First-principles data

| Compound | Case | Functional | Wiberg bond index of the Ga–P bond to the leaving group | Central Ga atomic charge (IAO) [e] | Partial charge on the leaving phosphorus from intrinsic atomic orbital analysis [e] |
|---|---|---|---|---|---|
| second TS in the oxidation of the Ga-P linkage of the Ga(OH)2(H2O)-PH2 GaP cluster by anionic HO2⁻ in aqueous solution | 3 further explicit waters, etchant at 1 mol/L, multistep oxidation; at this point: Ga-P breaks and 2 H transfers | ωB97M-V/SMD//B3LYP-D4 | 0.49 | 1.15 | 0.77 |